Within HSE, F_{i} in polar orthorhombic hafnium oxide [Pca2_1] (remark: a lower state may be missing; the host's gap may be too narrow; this method missed its lab check) is found to have a transition level (+1/-1) above E_v of 1.73 eV and a transition level (+1/-1) below E_c of 4.35 eV. Within DD-RSH-CAM, Au_{i} in rutile tin dioxide [P4_2/mnm] (remark: a lower state may be missing; spin-orbit coupling matters here, and is left out; less sure for a partly filled d or f shell; the carriers may be the host's own; a charge may not be stable; the host's gap may be too wide; this method missed its lab check) is found to have a transition level (+4/+3) above E_v of 0.84 eV and a transition level (+4/+3) below E_c of 3.30 eV. Gd_{Si} in 4H-silicon carbide [P6_3mc] (site 2a, first coordination shell 4 × C, average site–C distance 1.88 Å) was studied in HSE (remark: the host's gap may be too narrow; not checked against measurements; 4f levels left out), where its donor level (+1/0) above E_v equals 0.30 eV, its donor level (+1/0) below E_c equals 2.84 eV, its acceptor level (0/-1) above E_v equals 0.80 eV and its acceptor level (0/-1) below E_c equals 2.34 eV. Within r²SCAN+rVV10+SOC, interstitial Ti inside the layer in free-standing monolayer 2H-MoS2 (remark: the same atoms are lower as another defect; such values missed their lab check) is found to have a donor level (+1/0) above E_v of 0.31 eV, a donor level (+1/0) below E_c of 1.42 eV, a vacuum-referenced (+1/0) charge transition level of -5.82 eV, an acceptor level (0/-1) above E_v of 1.40 eV, an acceptor level (0/-1) below E_c of 0.33 eV and a vacuum-referenced (0/-1) charge transition level of -4.72 eV. substitutional B on the S site in freestanding 1T-HfS2 monolayer was studied in r²SCAN+rVV10+SOC (remark: a shallow level, mostly set by the cell's size; depends on the cell's size; such values missed their lab check), where its donor level (+1/0) above E_v equals 1.31 eV, its donor level (+1/0) below E_c equals 0.25 eV and its vacuum-referenced (+1/0) charge transition level equals -5.33 eV. a single Hf atom adsorbed on a suspended 2H-WS2 monolayer was studied in r²SCAN+rVV10+SOC (remark: the same atoms are lower as another defect; such values missed their lab check), where its donor level (+1/0) above E_v equals 1.04 eV, its donor level (+1/0) below E_c equals 0.67 eV, its vacuum-referenced (+1/0) charge transition level equals -4.68 eV, its acceptor level (0/-1) above E_v equals 1.92 eV, its acceptor level (0/-1) below E_c equals -0.21 eV and its vacuum-referenced (0/-1) charge transition level equals -3.81 eV. Within HSE, substitutional P on the Se site in freestanding 1T-SnSe2 monolayer (remark: the defect holds the carrier little better than the perfect sheet does; the same atoms are lower as another defect; such values missed their lab check) is found to have a double donor level (+2/+1) above E_v of -0.08 eV, a double donor level (+2/+1) below E_c of 1.60 eV and a vacuum-referenced (+2/+1) charge transition level of -6.66 eV. Within DD-RSH-CAM, K_{i} in h-boron nitride (remark: a lower state may be missing; this method missed its lab check) is found to have a donor level (+1/0) above E_v of 5.93 eV and a donor level (+1/0) below E_c of 0.80 eV.